{"formula": "hexagonal SrIn2", "sg": "P6_3/mmc, no. 194", "case": "ε_[1-100] = +2%, uniaxial", "xc": "PW91", "N(E) within ~0.2 eV of E_F [states/eV per atom]": 0.180}
{"formula": "monoclinic CuNi2P2O8", "sg": "P2_1/c, no. 14", "xc": "DFT (r2SCAN)", "maximum local spin moment [μB]": 1.700}
{"formula": "trigonal Ge2V2Te5", "sg": "P-3m1, no. 164", "case": "ordered P-3m1 structure with 0% unlike-atom pairs", "xc": "r²SCAN+rVV10", "remark": "doubtful: it includes the strain energy of another functional's geometry", "E_rel (reference: P-3m1 ordering, 29% unlike pairs) [meV per atom]": -8.833}
{"formula": "HgZrO2Se", "sg": "P4/mmm", "xc": "DFT (LDA)", "volume per atom [Å³ per atom]": 17.7}
{"formula": "Hf4WSi5", "sg": "R-3m", "xc": "PW91", "N(E) within ~0.2 eV of E_F [states/eV per atom]": 0.283}
{"formula": "orthorhombic KZnFeF6", "sg": "Imma, no. 74", "xc": "PBE+U", "magnetic moment [μ_B/atom]": 0.00}
{"formula": "Fe5Co4Pt2Ni3", "sg": "P4mm", "xc": "EAM (force field)", "single-crystal elastic constant C44 [GPa]": 120.5}
{"formula": "orthorhombic CuAlSn2O6", "sg": "Pmm2, no. 25", "xc": "DFT (r2SCAN)", "magnetic moment [μ_B/atom]": 0.01}
{"formula": "cubic Ag2NiSn", "sg": "F-43m, no. 216", "xc": "MACE-MPA-0 (machine-learned potential)", "volume per atom [Å³ per atom]": 17.1}
{"formula": "Ag3Sb", "sg": "Pmm2", "xc": "DFT (r2SCAN)", "B_0 [GPa]": 81}
{"formula": "tetragonal NaNiVF6", "sg": "P4_2nm, no. 102", "xc": "DFT (r2SCAN)", "magnetic moment [μ_B/atom]": 0.00}
{"formula": "rhombohedral InSbSe2Te", "sg": "R3m, no. 160", "xc": "r²SCAN+rVV10", "remark": "doubtful: it includes the strain energy of another functional's geometry", "E_form [eV atom⁻¹]": -0.37}
{"formula": "TiSnTe4", "sg": "P2/m", "xc": "rSCAN", "N(E) within ~0.2 eV of E_F [states/eV per atom]": 0.443}
{"formula": "tetragonal Ca2ZrTiO6", "sg": "P4/mmm, no. 123", "xc": "r²SCAN+rVV10", "volume per atom [Å³ per atom]": 12.6}
{"formula": "NiRuAl6", "sg": "P-6m2", "xc": "DFT-PBE", "volume per atom [Å³ per atom]": 15.0}
{"formula": "trigonal CdZn5STe5", "sg": "P3m1, no. 156", "xc": "HSEsol", "computed energy band gap [eV]": 1.00}
{"formula": "monoclinic Pb7Bi4Se13", "sg": "C2/m, no. 12", "case": "ε_[100] = +1%, uniaxial", "xc": "DFT-PBEsol", "distance from Se to its farthest first-shell neighbor [Å]": 3.586, "mean lateral strain ε_lat [%]": -0.362}
{"formula": "rhombohedral GaLuO3", "sg": "R32, no. 155", "xc": "MACE-MPA-0+D3(BJ) (machine-learned potential)", "volume per atom [Å³ per atom]": 11.6}
{"formula": "orthorhombic CoNi4Si10", "sg": "Immm, no. 71", "case": "ε_[001] = +3%, uniaxial", "xc": "DFT (LDA)", "N(E) within ~0.4 eV of E_F [states/eV per atom]": 0.243}
{"formula": "orthorhombic AlB5P6", "sg": "Amm2, no. 38", "xc": "r²SCAN+D3(BJ)", "remark": "doubtful: it includes the strain energy of another functional's geometry", "E_form [eV atom⁻¹]": 0.07}
{"formula": "monoclinic CoPdNi2", "sg": "C2/m, no. 12", "xc": "EAM (force field)", "volume per atom [Å³ per atom]": 12.1}
{"formula": "tetragonal CoNiGeSi", "sg": "P4mm, no. 99", "xc": "SevenNet-0 (machine-learned potential)", "E_form [eV atom⁻¹]": -0.33}
{"formula": "monoclinic Li4NiPdAs4", "sg": "C2/m, no. 12", "case": "(001) in-plane biaxial strain of -0.5%", "xc": "DFT (LDA)", "computed energy band gap [eV]": 0.00}
{"formula": "trigonal Cd6S3Se2Te", "sg": "P31m, no. 157", "xc": "PET-OMAD-S (machine-learned potential)", "lowest zone-center optical phonon frequency (negative if imaginary) [cm-1]": 34.41}